DFT results

When InZn10Ca [Pmmm, No. 47] is calculated with r2SCAN, the mean Bader charge (Ca) is 1.36 e, the mean Bader charge (Zn) is -0.16 e and the mean Bader charge (In) is 0.22 e. When In3Ta2Y4C3 [C2/c, No. 15] is calculated with r2SCAN, the mean Bader charge (Y) is 1.65 e, the mean Bader charge (Ta) is 1.30 e, the mean Bader charge (In) is -0.96 e and the mean Bader charge (C) is -2.10 e.